DFT results

monoclinic BaAgAuSnSe4 (space group C2) was studied in r2SCAN+rVV10 and r2SCAN (remark: signs depend on the cell's orientation), where its piezoelectric coefficient d34 equals 10.8 pC/N and its piezoelectric coefficient d36 equals 11.3 pC/N.

Within r2SCAN meta-GGA, BaMgO2 (space group P3121) (remark: signs depend on the cell's orientation) is found to have an e11 of 0.62 C/m² and an e14 of 0.20 C/m².

Within r2SCAN+rVV10, Cd2TeS (space group R3m) (at 300 K) is found to have a median heat-carrier MFP of 56 nm, a median group velocity v_g of the heat carriers of 1.6 km/s and a median phonon lifetime (heat-carrying modes) of 32 ps.

Within r2SCAN and r2SCAN+rVV10, rhombohedral Cd5Te4S (space group R3m) is found to have a wavenumber of the highest-lying longitudinal polar phonon of 281 cm⁻¹.

Within r2SCAN + SOC, p-type carriers in monoclinic TbMoO4Cl (space group C2/m) is found to have a Seebeck coefficient at 300 K and a carrier concentration of 1e+18 cm⁻³ of 719 μV/K, a Seebeck coefficient at 300 K and a carrier concentration of 1e+19 cm⁻³ of 520 μV/K, a Seebeck coefficient at 300 K and a carrier concentration of 1e+20 cm⁻³ of 320 μV/K and a Seebeck coefficient at 300 K and a carrier concentration of 1e+21 cm⁻³ of 110 μV/K.

orthorhombic LaAuO2 (space group Immm) was studied in r2SCAN meta-GGA (remark: without LO-TO splitting), where its maximum zone-center phonon frequency (no LO-TO splitting) equals 630 cm⁻¹.

monoclinic Ba3P3N7 (space group P2/c) (for T = 600 K) was studied in r2SCAN meta-GGA, where its median group speed of heat-carrying modes in the direction of best heat conduction equals 2.3 km/s and its median τ of heat-carrying phonons along the κ_max direction equals 12 ps.

monoclinic LaBi3S6 (space group P2_1/m) was studied in r2SCAN + SOC (remark: The undoped crystal's own electrons and holes change the coefficient by 10 μV/K or more up to 10¹⁸ per cm³ at 900 K, and the second set's often at heavier doping and lower temperature too. Those values hang on the gap, and on giving electrons and holes the same relaxation time. r2SCAN usually makes a gap too narrow. HSE06 gives these bands a gap of 1.32 eV), where its 600 K thermoelectric power (TEP) without doping equals -175 μV/K and its 900 K thermoelectric power (TEP) without doping equals -114 μV/K.

trigonal WMoSe2S2 (space group P-3m1) was studied in r2SCAN+rVV10, where its enthalpy of formation equals -0.8 eV per atom.

monoclinic SrP3 (space group C2/m) was studied in r2SCAN + SOC (remark: The undoped crystal's own electrons and holes change the coefficient by 10 μV/K or more up to 10¹⁹ per cm³ at 300 K, up to 10²⁰ at 600 K and up to 10²⁰ at 900 K, and the second set's often at heavier doping and lower temperature too. Those values hang on the gap, and on giving electrons and holes the same relaxation time. r2SCAN can close a real gap. HSE06 gives these bands a gap of 0.31 eV), where its intrinsic σ/τ along the most conductive axis at 300 K equals 2.0 ×10¹⁸ per Ω m s, its intrinsic σ/τ along the most conductive axis at 600 K equals 4.1 ×10¹⁸ per Ω m s, its intrinsic σ/τ along the most conductive axis at 900 K equals 7.4 ×10¹⁸ per Ω m s, its second-highest principal conductivity over scattering time at 300 K without doping equals 0.52 ×10¹⁸ per Ω m s, its second-highest principal conductivity over scattering time at 600 K without doping equals 1.7 ×10¹⁸ per Ω m s and its second-highest principal conductivity over scattering time at 900 K without doping equals 3.5 ×10¹⁸ per Ω m s.

rhombohedral In7Te10 (space group R32) was studied in r2SCAN+rVV10 and r2SCAN, where its maximum longitudinal piezoelectric stress coefficient equals 0.07 C/m², its highest longitudinal piezoelectric charge constant d equals 3.0 pC/N, its largest piezoelectric shear constant d equals 6.2 pC/N, its absolute hydrostatic piezoelectric constant d_h equals 0.0 pC/N, its maximum longitudinal piezoelectric voltage coefficient equals 30.2 mV m/N and its square of the maximum thickness-mode electromechanical coupling factor equals 0.1 %.

Conduction electrons in triclinic Mg(H2PO4)2·4H2O (space group P-1) was studied in r2SCAN + SOC, where its peak thermoelectric power factor per relaxation time at 300 K equals 3.0 ×10¹⁰ W/(m K² s), its peak thermoelectric power factor per relaxation time at 600 K equals 8.2 ×10¹⁰ W/(m K² s) and its peak thermoelectric power factor per relaxation time at 900 K equals 15 ×10¹⁰ W/(m K² s).